DFT results

| crystal | system | functional | remark | initial-state contribution to the O 1s binding energy shift from the average over O atoms in the defect-free film [eV] | initial-state O 1s core-level shift (CLS) from the same atom's binding energy in the pristine structure [eV] |
|---|---|---|---|---|---|
| amorphous InGaZnO4 with a low mass density of 4.75 g cm⁻³ | O atom (bonded to 1 Ga and 2 Zn; 2.62 Å from the defect) at interstitial H (charge -1; as H on metal; nearest metals Zn at 1.6 Å, In at 2.1 Å, Zn at 2.1 Å, Ga at 3.0 Å and In at 3.2 Å) | r²SCAN | not checked against measurements; a learned potential made the glass; usually not the lowest form at this charge; without the cell's charged background, about 0.2 eV higher per unit of positive charge; with the core hole its sign may differ | -0.11 | -0.24 |